First-principles data

| Crystal | Symmetry | Case | Functional | Result |
|---|---|---|---|---|
| Na<sub>3</sub>Ba<sub>2</sub>CaP<sub>2</sub>Sb | Amm2 | - | DFT (PBEsol) | CBM effective mass 0.35 m₀ |
| Rb<sub>2</sub>TeCl<sub>4</sub>I<sub>2</sub> | I4/m | - | DFT (PBEsol) | volume per atom 35.1 Å³/atom |
| SeO3 | R-3c | - | TASK | calculated bandgap energy 1.46 eV |
| La<sub>3</sub>YBi<sub>4</sub> | Cmmm | +6.75% shear deformation between [100] and [001] | PET-OMat-S (machine-learned potential) | E<sub>strain</sub> 24.90 meV per atom; shear stress τ 3.361 GPa |
| SrIn<sub>4</sub> | I4/mmm | - | DFT (PBEsol) | volume per atom 28.4 Å³/atom |
| Ti2Al3Ag3 | Pm | - | DFT-LDA | calculated bandgap energy 0.00 eV |
| CsAg2RhF6 | R-3 | - | DFT (PBEsol) | calculated bandgap energy 1.51 eV |
| HfSnGe2O8 | Cmm2 | - | DFT (PBEsol) | low-frequency dielectric constant 19.3 |